{"formula": "cubic ZnTe", "sg": "F-43m, cubic", "case": "Co atom occupying a Zn lattice site", "xc": "HSE", "d_min(Co–Te), q = 0 [Å]": 2.62, "off-center distance of the Co dopant, charge state 0 [Å]": 0.04, "d_min(Co–Te), q = -1 [Å]": 2.57, "off-center distance of the Co dopant, charge state -1 [Å]": 0.12}